Relaxed structures from a DFT study of interstitial C near the interface of Al2O3 on 4H-SiC(0001)

They can include metastable forms and reference structures, such as a clean host or a free molecule. Learned potentials proposed many of the starting structures, and made any amorphous part.

A periodic cell (Al50C76H4O81Si75, charge +1, net moment 1 μB), relaxed in r2SCAN:
286
Lattice="11.0974 0 0 -0.4268 11.0892 0 0.2194 0.2714 24.2736" pbc="T T T"
C 8.165 0.781 0.127
C 10.314 3.065 0.214
C 7.307 3.736 0.207
C 4.274 4.424 0.167
C 6.475 6.644 0.217
C 0.425 8.189 0.207
C 5.569 9.613 0.184
C 0.042 0.073 0.293
C 5.166 1.504 0.314
C 3.416 7.496 0.285
C 8.662 8.896 0.263
C 2.572 10.461 0.297
C 2.2 2.321 0.377
C 1.278 5.22 0.362
C 9.451 5.966 0.419
Si 6.474 0.251 0.806
Si 8.597 2.508 0.787
Si 5.603 3.259 0.836
Si 4.733 6.176 0.763
Si 6.878 8.387 0.79
Si 0.448 1.826 0.878
Si 7.723 5.439 0.895
Si 1.693 6.998 0.867
Si 3.912 9.193 0.906
Si 0.861 9.882 0.887
Si 8.988 10.669 0.856
Si 3.484 1.06 0.98
Si 2.629 4.043 0.992
Si 10.696 4.726 1.043
Si 9.904 7.684 0.99
C 6.472 0.291 2.726
C 8.604 2.518 2.723
C 5.608 3.266 2.746
C 4.743 6.221 2.705
C 6.909 8.433 2.714
C 3.479 1.055 2.824
C 0.495 1.798 2.773
C 2.624 4.023 2.84
C 7.737 5.468 2.785
C 1.756 6.96 2.775
C 9.886 7.699 2.843
C 3.895 9.198 2.78
C 0.917 9.918 2.777
C 9.025 10.66 2.755
C 10.723 4.736 2.876
Si 1.764 0.554 3.41
Si 9.875 1.299 3.387
Si 6.898 2.026 3.36
Si 3.921 2.787 3.428
Si 9.002 4.233 3.426
Si 6.026 4.994 3.385
Si 3.058 5.756 3.412
Si 8.165 7.2 3.405
Si 5.193 7.943 3.36
Si 2.195 8.686 3.408
Si 10.305 9.436 3.415
Si 7.322 10.157 3.376
Si 4.35 10.907 3.411
Si 0.919 3.508 3.45
Si 0.069 6.473 3.455
C 1.783 0.56 5.299
C 9.892 1.307 5.289
C 6.902 2.036 5.271
C 3.924 2.782 5.313
C 0.937 3.516 5.326
C 9.026 4.255 5.317
C 6.042 5.003 5.29
C 3.075 5.747 5.311
C 0.084 6.476 5.332
C 8.18 7.216 5.301
C 5.202 7.954 5.278
C 2.215 8.691 5.303
C 10.322 9.443 5.303
C 7.331 10.166 5.282
C 4.348 10.911 5.301
Si 6.482 0.312 5.908
Si 3.493 1.054 5.921
Si 0.507 1.791 5.922
Si 8.603 2.53 5.914
Si 5.635 3.277 5.915
Si 2.649 4.018 5.932
Si 10.747 4.747 5.933
Si 7.748 5.496 5.925
Si 4.783 6.239 5.934
Si 1.797 6.969 5.937
Si 9.894 7.714 5.918
Si 6.905 8.447 5.922
Si 3.925 9.186 5.925
Si 0.938 9.925 5.919
Si 9.037 10.671 5.911
C 6.483 0.318 7.798
C 3.503 1.062 7.81
C 0.525 1.795 7.805
C 8.609 2.539 7.802
C 5.647 3.289 7.808
C 2.662 4.021 7.822
C 10.762 4.747 7.815
C 7.768 5.511 7.82
C 4.801 6.25 7.842
C 1.812 6.965 7.822
C 9.911 7.718 7.798
C 6.919 8.458 7.824
C 3.936 9.195 7.83
C 0.956 9.922 7.802
C 9.049 10.678 7.802
Si 8.179 0.815 8.421
Si 5.214 1.562 8.423
Si 2.234 2.297 8.441
Si 10.325 3.013 8.416
Si 7.351 3.793 8.444
Si 4.371 4.521 8.448
Si 1.377 5.243 8.447
Si 9.486 5.993 8.424
Si 0.53 8.194 8.423
Si 8.635 8.948 8.429
Si -0.322 11.154 8.411
Si 6.511 6.746 8.494
Si 3.513 7.473 8.469
Si 5.647 9.69 8.462
Si 2.653 10.432 8.452
C 8.167 0.817 10.318
C 5.217 1.584 10.301
C 10.318 2.994 10.294
C 9.513 5.996 10.293
C 0.553 8.182 10.305
C 8.672 8.959 10.323
C -0.303 11.146 10.292
C 2.245 2.311 10.358
C 7.366 3.818 10.362
C 4.38 4.528 10.352
C 1.383 5.232 10.353
C 3.516 7.479 10.379
C 5.662 9.697 10.378
C 2.658 10.448 10.371
C 6.544 6.77 10.45
Si 9.066 10.708 10.846
Si 0.524 1.786 10.897
Si 8.606 2.531 10.889
Si 5.666 3.3 10.924
Si 2.669 4.034 10.95
Si 10.755 4.722 10.914
Si 9.955 7.696 10.907
Si 0.95 9.895 10.928
Si 6.461 0.349 10.978
Si 3.527 1.097 10.96
Si 7.856 5.537 11.016
Si 4.81 6.256 10.991
Si 1.804 6.946 10.962
Si 6.992 8.526 11.019
Si 3.948 9.208 10.976
H 0.529 1.731 12.376
O 10.651 4.595 12.492
H 4.759 6.224 12.483
O 9.143 10.809 12.479
O 6.253 0.458 12.622
O 3.67 1.196 12.648
O 8.478 2.486 12.564
O 5.657 3.254 12.598
O 2.793 4.048 12.638
O 1.824 6.891 12.63
O 9.978 7.734 12.565
O 3.908 9.352 12.61
O 0.83 9.667 12.583
O 8.122 5.579 12.665
O 7.1 8.749 12.681
Al 4.295 10.903 13.427
Al 10.202 9.456 13.478
Al 4.075 2.979 13.554
Al 9.352 4.092 13.592
C 8.012 8.78 13.734
Al 9.564 1.079 13.76
Al 6.908 2.339 13.772
Al 8.808 6.841 13.805
Al 1.825 8.413 13.77
Al 2.487 5.41 13.961
O 10.315 2.654 14.183
O 10.413 11.057 14.415
O 7.969 1.032 14.613
O 5.174 2.036 14.642
O 7.777 3.787 14.621
O 2.542 10.032 14.593
O 3.903 4.425 14.75
O 9.837 5.588 14.717
O 2.749 7.065 14.775
O 0.232 8.633 14.755
O 1.979 1.667 14.908
O 7.44 9.329 14.856
Al 1.029 11.077 14.914
O 1.199 4.553 15.011
Al 0.69 2.81 15.11
O 4.989 10.595 15.143
O 7.694 6.765 15.336
Al 6.743 10.953 15.659
Al 7.662 5.059 15.838
Al 0.021 5.53 15.982
Al 3.695 9.609 16.045
Al 4.794 1.277 16.202
Al 4.372 4.349 16.443
Al 7.832 8.357 16.366
Al 2.742 7.151 16.534
O 10.895 2.357 16.643
Al 0.227 8.605 16.615
O 0.481 10.652 16.62
O 0.866 6.893 16.674
O 6.2 4.354 16.782
O 4.446 8.016 16.843
O 2.204 8.866 16.848
O 6.419 1.319 16.88
O 3.376 11.109 17.017
O 4.061 2.711 17.109
O 8.973 5.076 17.141
O 9.517 8.452 17.066
O 7.199 9.999 17.085
O 3.199 5.512 17.274
Al 0.16 0.931 17.606
O 0.307 4.671 17.628
Al 6.784 2.835 17.737
Al 10.017 3.534 17.767
O 7.145 7.35 17.76
Al 1.832 10.416 17.85
O 8.485 2.665 18.151
Al 8.624 6.455 18.289
Al 5.497 7.766 18.276
O 1.784 1.07 18.373
Al 1.833 5.125 18.42
Al 3.247 2.057 18.534
O 0.461 9.046 18.595
O 9.579 11.187 18.562
Al 6.973 10.321 18.797
Al 9.784 9.128 18.993
O 5.426 9.439 18.989
O 10.628 2.548 19.218
O 2.355 3.512 19.175
O 2.59 9.96 19.348
Al 9.098 1.45 19.431
O 6.089 3.435 19.361
O 9.751 7.249 19.372
O 4.537 1.153 19.488
O 5.281 6.429 19.549
O 7.289 0.843 19.601
O 8.078 9.281 19.643
O 8.113 5.447 19.669
O 1.639 6.408 19.664
Al 4.186 10.444 19.711
Al 1.678 8.398 19.84
Al 6.439 5.098 19.932
Al 1.002 2.796 20.11
Al 5.869 2.028 20.477
O 3.282 8.1 20.633
Al 9.398 6.272 20.877
O 10.13 9.701 20.915
O 1.496 1.334 21.044
Al 4.365 6.888 21.098
O 9.584 1.154 21.209
O 0.662 4.15 21.173
Al 1.481 5.789 21.416
Al 8.465 9.167 21.423
O 1.29 9.116 21.526
O 4.438 10.308 21.462
Al 10.697 11.324 21.491
O 4.4 2.532 21.616
O 3.384 5.445 21.605
O 10.993 6.837 21.693
O 8.248 7.366 21.682
O 7.175 2.335 21.807
O 6.443 5.136 21.766
O 5.691 7.87 21.859
O 9.233 4.68 21.983
O 7.225 10.355 21.98
Al 2.955 1.426 22.135
Al 2.952 9.315 22.067
Al 8.229 0.937 22.395
Al 7.646 3.95 22.513
Al -0.041 8.487 22.546
Al 5.705 9.59 22.495
Al 3.92 4.047 22.617
Al 6.857 6.773 22.561
Al 10.822 4.189 22.721
O 0.345 0.335 23.142
O 3.492 8.023 23.128
O 9.339 9.112 23.113
O 2.708 10.952 23.051
O 2.578 2.816 23.172
O 1.194 5.264 23.207
H 5.363 1.766 23.494
H 9.719 6.284 23.604

A periodic cell (Al50C76H4O81Si75, charge -1, net moment 1 μB), relaxed in r2SCAN:
286
Lattice="11.0974 0 0 -0.4268 11.0892 0 0.2194 0.2714 24.2736" pbc="T T T"
C 8.175 0.775 0.128
C 10.326 3.054 0.223
C 7.32 3.723 0.224
C 4.283 4.413 0.17
C 6.484 6.635 0.234
C 0.435 8.187 0.195
C 5.577 9.61 0.182
C 0.054 0.068 0.298
C 5.173 1.499 0.312
C 3.427 7.489 0.281
C 8.67 8.892 0.269
C 2.586 10.452 0.281
C 2.213 2.311 0.369
C 1.29 5.21 0.365
C 9.459 5.96 0.42
Si 6.481 0.247 0.801
Si 8.608 2.499 0.795
Si 5.61 3.253 0.839
Si 4.738 6.168 0.763
Si 6.885 8.382 0.791
Si 0.458 1.819 0.882
Si 7.732 5.431 0.902
Si 1.698 6.995 0.856
Si 3.918 9.188 0.899
Si 0.871 9.875 0.878
Si 8.996 10.663 0.857
Si 3.49 1.052 0.976
Si 2.638 4.035 0.989
Si 10.703 4.721 1.041
Si 9.913 7.681 0.98
C 6.468 0.292 2.72
C 8.603 2.515 2.724
C 5.603 3.264 2.744
C 4.734 6.219 2.701
C 6.904 8.434 2.71
C 3.473 1.052 2.819
C 0.493 1.797 2.775
C 2.618 4.018 2.836
C 7.734 5.466 2.785
C 1.748 6.96 2.766
C 9.883 7.699 2.835
C 3.888 9.197 2.772
C 0.914 9.917 2.77
C 9.024 10.662 2.753
C 10.719 4.735 2.873
Si 1.756 0.552 3.411
Si 9.871 1.299 3.389
Si 6.893 2.026 3.357
Si 3.913 2.786 3.426
Si 8.999 4.233 3.425
Si 6.018 4.994 3.381
Si 3.045 5.755 3.406
Si 8.161 7.202 3.399
Si 5.184 7.944 3.353
Si 2.186 8.686 3.405
Si 10.3 9.435 3.41
Si 7.316 10.159 3.37
Si 4.343 10.906 3.406
Si 0.911 3.508 3.453
Si 0.061 6.474 3.453
C 1.761 0.563 5.297
C 9.874 1.311 5.285
C 6.886 2.045 5.262
C 3.903 2.788 5.307
C 0.914 3.519 5.327
C 9.011 4.259 5.307
C 6.021 5.01 5.276
C 3.045 5.752 5.298
C 0.061 6.482 5.328
C 8.161 7.222 5.287
C 5.178 7.96 5.261
C 2.191 8.696 5.297
C 10.302 9.446 5.294
C 7.313 10.174 5.266
C 4.329 10.917 5.29
Si 6.464 0.321 5.897
Si 3.471 1.059 5.917
Si 0.484 1.794 5.931
Si 8.586 2.538 5.913
Si 5.615 3.286 5.907
Si 2.623 4.025 5.931
Si 10.724 4.755 5.939
Si 7.731 5.501 5.913
Si 4.751 6.245 5.916
Si 1.768 6.976 5.942
Si 9.869 7.721 5.92
Si 6.881 8.455 5.906
Si 3.9 9.193 5.918
Si 0.912 9.928 5.926
Si 9.018 10.675 5.907
C 6.458 0.334 7.774
C 3.468 1.071 7.796
C 0.489 1.802 7.811
C 8.586 2.554 7.794
C 5.618 3.304 7.788
C 2.622 4.032 7.812
C 10.726 4.766 7.817
C 7.74 5.519 7.79
C 4.75 6.258 7.802
C 1.768 6.98 7.823
C 9.868 7.733 7.792
C 6.878 8.467 7.787
C 3.896 9.209 7.811
C 0.913 9.928 7.806
C 9.018 10.686 7.785
Si 8.159 0.827 8.409
Si 5.183 1.576 8.401
Si 2.2 2.308 8.44
Si 10.296 3.035 8.428
Si 7.322 3.81 8.438
Si 4.332 4.532 8.431
Si 9.443 6.017 8.438
Si 6.462 6.743 8.441
Si 0.475 8.203 8.447
Si 8.582 8.963 8.426
Si 5.611 9.705 8.437
Si 10.731 11.158 8.431
Si 1.338 5.256 8.459
Si 3.472 7.488 8.459
Si 2.609 10.444 8.453
C 8.154 0.841 10.286
C 5.183 1.603 10.261
C 2.206 2.325 10.348
C 10.292 3.032 10.306
C 7.334 3.84 10.344
C 4.331 4.538 10.32
C 9.453 6.038 10.305
C 6.463 6.752 10.317
C 0.473 8.189 10.333
C 8.574 8.98 10.298
C 5.611 9.729 10.326
C 10.734 11.15 10.313
C 1.337 5.25 10.361
C 3.464 7.504 10.361
C 2.597 10.469 10.357
Si 6.453 0.381 10.916
Si 3.498 1.116 10.943
Si 0.486 1.796 10.894
Si 8.576 2.556 10.878
Si 5.633 3.321 10.895
Si 2.632 4.05 10.949
Si 10.693 4.775 10.941
Si 4.768 6.271 10.945
Si 3.907 9.246 10.948
Si 9 10.697 10.893
Si 7.776 5.589 11.022
Si 1.755 6.969 10.97
Si 9.84 7.757 10.963
Si 6.868 8.476 10.975
Si 0.892 9.897 10.97
H 0.518 1.744 12.368
H 4.749 6.233 12.433
O 6.32 0.564 12.547
O 8.48 2.493 12.534
O 10.566 4.731 12.522
O 9.045 10.778 12.524
O 3.687 1.242 12.618
O 5.643 3.286 12.554
O 2.786 4.062 12.626
O 7.949 5.768 12.644
O 1.798 6.903 12.631
O 9.673 7.925 12.609
O 6.87 8.342 12.568
O 3.904 9.439 12.556
O 0.785 9.628 12.595
Al 4.382 10.973 13.343
Al 4.103 3.001 13.545
Al 8.028 7.464 13.565
Al 9.604 1.097 13.719
Al 6.941 2.372 13.725
Al 9.378 4.131 13.676
Al 10.066 9.432 13.709
Al 1.745 8.401 13.78
Al 2.526 5.417 13.979
O 10.378 2.659 14.102
O 10.458 11.111 14.394
O 7.746 3.816 14.549
O 2.422 10.026 14.535
O 8.089 1.161 14.647
O 5.245 2.079 14.622
O 8.578 8.962 14.624
O 3.942 4.431 14.716
O 2.733 7.055 14.797
O 0.236 8.572 14.796
O 2.006 1.707 14.909
Al 1.037 11.13 14.904
O 1.236 4.558 14.987
Al 0.697 2.827 15.097
O 9.755 5.243 15.068
C 5.293 10.539 15.052
O 7.597 6.827 15.244
O 5.161 9.216 15.487
Al 7.911 5.145 15.727
Al 7.316 0.215 15.866
Al 3.524 9.649 15.889
Al 0.104 5.48 16.027
Al 4.867 1.265 16.163
Al 8.058 8.404 16.241
Al 4.422 4.339 16.417
O 10.901 2.354 16.639
Al 2.779 7.048 16.586
Al 0.297 8.559 16.616
O 0.516 10.655 16.621
O 0.913 6.851 16.742
O 6.226 4.396 16.763
O 2.238 8.846 16.822
O 3.384 11.115 16.945
O 6.47 1.433 16.959
O 7.489 10.084 16.985
O 4.109 2.682 17.077
O 3.09 5.292 17.198
O 9.641 8.405 17.177
O 8.852 5.041 17.322
O 4.302 7.517 17.269
Al 0.202 0.928 17.601
Al 6.846 2.995 17.721
O 0.297 4.648 17.677
Al 10.005 3.537 17.78
O 7.259 7.438 17.75
Al 1.873 10.394 17.85
O 8.514 2.622 18.176
Al 5.595 7.672 18.32
O 1.827 1.054 18.386
Al 1.851 5.063 18.433
Al 8.636 6.477 18.353
Al 3.302 2.037 18.494
O 0.557 9.041 18.631
O 9.659 11.176 18.602
Al 7.11 10.27 18.725
O 5.552 9.429 18.909
Al 9.875 9.054 18.985
O 10.656 2.538 19.234
O 2.403 3.466 19.201
O 2.698 9.937 19.319
Al 9.143 1.424 19.439
O 6.163 3.433 19.393
O 9.818 7.22 19.435
O 4.604 1.131 19.458
O 7.361 0.77 19.618
Al 4.304 10.414 19.65
O 1.697 6.37 19.682
O 5.409 6.391 19.657
O 8.18 9.268 19.662
O 8.16 5.474 19.776
Al 1.796 8.363 19.808
Al 6.51 5.063 20.006
Al 1.044 2.756 20.102
Al 5.942 1.98 20.436
O 3.38 8.08 20.624
Al 9.443 6.255 20.921
O 1.535 1.299 21.049
O 10.209 9.657 20.99
Al 4.427 6.854 21.113
O 9.63 1.131 21.229
O 0.706 4.112 21.182
Al 1.517 5.763 21.419
Al 8.515 9.151 21.436
O 4.508 10.293 21.428
O 1.373 9.066 21.501
Al 10.74 11.311 21.497
O 4.447 2.502 21.609
O 3.424 5.426 21.626
O 11.036 6.808 21.734
O 8.3 7.357 21.738
O 7.218 2.311 21.809
O 6.483 5.103 21.837
O 5.734 7.858 21.899
O 9.275 4.647 22.021
Al 3.026 9.296 22.027
O 7.273 10.333 21.998
Al 3.008 1.401 22.113
Al 8.264 0.916 22.391
Al 7.687 3.917 22.538
Al -0.002 8.501 22.502
Al 5.749 9.581 22.49
Al 3.959 4.017 22.61
Al 6.898 6.756 22.586
Al 10.865 4.149 22.722
O 2.765 10.928 23.035
O 3.513 8.012 23.126
O 9.365 9.13 23.135
O 0.397 0.347 23.151
O 2.618 2.782 23.167
O 1.231 5.22 23.214
H 5.371 1.764 23.492
H 9.732 6.274 23.607

A periodic cell (Al50C76H4O81Si75, charge +2), relaxed in r2SCAN:
286
Lattice="11.0974 0 0 -0.4268 11.0892 0 0.2194 0.2714 24.2736" pbc="T T T"
C 8.164 0.78 0.127
C 10.309 3.063 0.218
C 7.303 3.732 0.214
C 4.268 4.421 0.173
C 6.474 6.641 0.22
C 0.423 8.187 0.208
C 5.571 9.612 0.183
C 0.041 0.071 0.296
C 5.161 1.5 0.316
C 3.414 7.49 0.277
C 8.662 8.894 0.256
C 2.57 10.456 0.296
C 2.196 2.318 0.382
C 1.274 5.218 0.368
C 9.446 5.963 0.423
Si 6.471 0.25 0.806
Si 8.593 2.506 0.793
Si 5.596 3.255 0.839
Si 4.729 6.172 0.763
Si 6.878 8.384 0.79
Si 0.442 1.824 0.883
Si 7.719 5.434 0.901
Si 1.69 6.995 0.867
Si 3.91 9.188 0.901
Si 0.857 9.879 0.888
Si 8.985 10.665 0.856
Si 3.479 1.056 0.983
Si 2.623 4.04 0.998
Si 10.69 4.723 1.049
Si 9.899 7.681 0.989
C 6.462 0.285 2.728
C 8.593 2.511 2.729
C 5.596 3.26 2.75
C 4.731 6.214 2.707
C 6.9 8.427 2.716
C 3.466 1.048 2.827
C 0.482 1.792 2.779
C 2.611 4.017 2.846
C 7.726 5.461 2.791
C 1.744 6.955 2.776
C 9.873 7.694 2.845
C 3.884 9.19 2.777
C 0.905 9.912 2.78
C 9.014 10.654 2.757
C 10.71 4.73 2.883
Si 1.75 0.548 3.412
Si 9.862 1.291 3.391
Si 6.886 2.019 3.362
Si 3.908 2.781 3.429
Si 8.989 4.226 3.432
Si 6.013 4.987 3.387
Si 3.045 5.75 3.413
Si 8.153 7.193 3.407
Si 5.182 7.936 3.357
Si 2.181 8.68 3.407
Si 10.292 9.43 3.417
Si 7.309 10.151 3.377
Si 4.338 10.9 3.408
Si 0.905 3.502 3.456
Si 0.055 6.467 3.458
C 1.763 0.551 5.304
C 9.871 1.295 5.298
C 6.883 2.027 5.276
C 3.905 2.775 5.315
C 0.915 3.507 5.336
C 9.007 4.243 5.327
C 6.024 4.994 5.295
C 3.053 5.739 5.314
C 0.061 6.468 5.339
C 8.16 7.206 5.308
C 5.183 7.943 5.277
C 2.192 8.682 5.304
C 10.3 9.434 5.31
C 7.311 10.156 5.287
C 4.329 10.902 5.3
Si 6.463 0.305 5.908
Si 3.474 1.048 5.917
Si 0.486 1.78 5.927
Si 8.581 2.517 5.921
Si 5.615 3.268 5.916
Si 2.627 4.009 5.934
Si 10.724 4.739 5.941
Si 7.73 5.485 5.93
Si 4.761 6.228 5.929
Si 1.772 6.961 5.938
Si 9.871 7.706 5.923
Si 6.883 8.437 5.92
Si 3.903 9.175 5.912
Si 0.915 9.915 5.922
Si 9.015 10.659 5.916
C 6.459 0.309 7.804
C 3.479 1.055 7.806
C 0.496 1.781 7.815
C 8.583 2.52 7.817
C 5.622 3.278 7.812
C 2.634 4.009 7.827
C 10.733 4.741 7.83
C 7.746 5.496 7.833
C 4.771 6.234 7.84
C 1.779 6.955 7.828
C 9.879 7.71 7.811
C 6.886 8.445 7.832
C 3.904 9.18 7.814
C 0.925 9.91 7.815
C 9.019 10.661 7.816
Si 8.155 0.795 8.44
Si 5.188 1.553 8.423
Si 2.206 2.285 8.442
Si 10.297 3.003 8.422
Si 7.323 3.775 8.449
Si 4.343 4.504 8.449
Si 9.461 5.991 8.444
Si 0.493 8.179 8.433
Si 8.6 8.934 8.437
Si 5.602 9.683 8.443
Si 2.633 10.425 8.43
Si 10.74 11.142 8.42
Si 1.351 5.23 8.452
Si 6.476 6.724 8.479
Si 3.481 7.459 8.456
C 5.19 1.572 10.303
C 10.288 2.986 10.3
C 9.486 6.005 10.333
C 0.507 8.17 10.332
C 2.644 10.442 10.339
C 10.751 11.126 10.314
C 8.142 0.786 10.36
C 2.213 2.294 10.364
C 7.337 3.794 10.371
C 4.349 4.506 10.356
C 1.355 5.217 10.361
C 6.498 6.735 10.444
C 3.477 7.459 10.364
C 8.606 8.938 10.355
C 5.593 9.689 10.358
Si 0.491 1.776 10.899
Si 8.583 2.512 10.896
Si 5.634 3.281 10.94
Si 10.731 4.712 10.922
Si 6.889 8.496 10.927
Si 0.953 9.896 10.873
Si 9.031 10.669 10.903
Si 6.415 0.333 10.99
Si 3.502 1.085 10.957
Si 2.641 4.016 10.961
Si 7.824 5.507 11.01
Si 4.763 6.231 10.982
Si 1.774 6.927 10.967
Si 9.905 7.716 10.968
Si 3.889 9.181 10.959
H 0.48 1.725 12.379
O 10.639 4.594 12.501
H 4.721 6.218 12.477
O 0.965 9.699 12.531
O 6.192 0.417 12.63
O 3.632 1.168 12.642
O 8.486 2.456 12.577
O 5.628 3.219 12.615
O 2.779 4.037 12.648
O 1.847 6.89 12.636
O 6.823 8.853 12.634
O 3.784 9.276 12.621
O 9.144 10.673 12.564
O 8.092 5.52 12.659
O 9.891 7.886 12.676
Al 10.494 9.558 13.439
Al 4.234 10.872 13.477
Al 4.014 2.929 13.584
Al 9.353 4.072 13.6
C 7.546 8.441 13.615
Al 2.059 8.484 13.69
Al 9.602 1.078 13.765
Al 6.899 2.326 13.763
Al 8.716 6.781 13.787
Al 2.526 5.441 13.948
O 10.335 2.66 14.196
O 10.565 11.143 14.356
O 7.997 1.014 14.605
O 5.152 1.976 14.646
O 7.776 3.764 14.63
O 2.672 10.162 14.592
O 9.819 5.587 14.71
O 2.874 7.109 14.745
O 0.413 8.739 14.721
O 7.551 9.208 14.675
O 3.918 4.416 14.758
O 2.087 1.78 14.894
Al 1.154 11.176 14.95
O 1.216 4.607 14.987
Al 0.73 2.863 15.095
O 5.087 10.502 15.136
O 7.714 6.743 15.385
Al 6.711 11.068 15.713
Al 7.688 5.029 15.862
Al 0.038 5.57 15.961
Al 3.79 9.625 16.087
Al 4.776 1.349 16.249
Al 7.905 8.349 16.354
Al 4.391 4.384 16.452
Al 2.789 7.178 16.508
O 10.963 2.39 16.632
O 0.913 6.933 16.611
Al 0.305 8.651 16.575
O 0.552 10.725 16.615
O 6.224 4.354 16.799
O 2.264 8.906 16.82
O 6.433 1.339 16.873
O 4.495 8.019 16.862
O 9.592 8.494 16.995
O 7.272 9.998 16.994
O 3.435 11.133 17.023
O 8.998 5.074 17.149
O 4.083 2.757 17.152
O 3.221 5.543 17.272
Al 0.214 0.987 17.639
O 0.333 4.718 17.616
Al 6.819 2.847 17.772
Al 10.062 3.554 17.753
O 7.199 7.385 17.772
Al 1.88 10.446 17.856
O 8.529 2.675 18.133
Al 8.643 6.441 18.304
Al 5.541 7.772 18.296
O 1.845 1.097 18.391
Al 1.857 5.157 18.426
O 9.62 11.197 18.54
Al 3.282 2.103 18.59
O 0.513 9.067 18.569
Al 7.035 10.331 18.744
O 5.479 9.473 18.949
Al 9.838 9.141 18.98
O 10.682 2.535 19.182
O 2.372 3.55 19.197
O 2.635 9.979 19.345
Al 9.13 1.452 19.419
O 6.116 3.446 19.377
O 9.779 7.258 19.351
O 7.336 0.851 19.548
O 4.581 1.168 19.492
O 5.314 6.442 19.56
O 8.124 9.297 19.609
O 8.137 5.444 19.677
O 1.656 6.435 19.669
Al 4.236 10.454 19.714
Al 1.72 8.41 19.832
Al 6.461 5.11 19.952
Al 1.021 2.817 20.126
Al 5.877 2.048 20.501
O 3.333 8.123 20.61
Al 9.418 6.282 20.878
O 10.158 9.714 20.903
O 1.509 1.348 21.048
Al 4.38 6.898 21.12
O 9.604 1.173 21.199
O 0.651 4.17 21.17
Al 1.484 5.803 21.424
Al 8.487 9.178 21.404
Al 11.138 0.249 21.492
O 1.316 9.099 21.517
O 4.467 10.322 21.465
O 4.399 2.544 21.617
O 3.386 5.455 21.606
O 10.998 6.844 21.695
O 8.257 7.379 21.659
O 7.186 2.335 21.805
O 6.456 5.146 21.775
O 5.712 7.884 21.866
O 9.234 4.69 21.99
O 7.247 10.367 21.959
Al 2.961 1.428 22.148
Al 2.977 9.319 22.061
Al 8.25 0.944 22.394
Al 7.652 3.954 22.525
Al -0.025 8.494 22.547
Al 5.734 9.603 22.495
Al 3.912 4.056 22.626
Al 6.878 6.785 22.565
Al 10.82 4.196 22.729
O 2.715 10.947 23.048
O 0.349 0.333 23.144
O 3.49 8.005 23.114
O 9.347 9.115 23.103
O 2.574 2.818 23.177
O 1.195 5.263 23.21
H 5.359 1.763 23.496
H 9.713 6.281 23.608
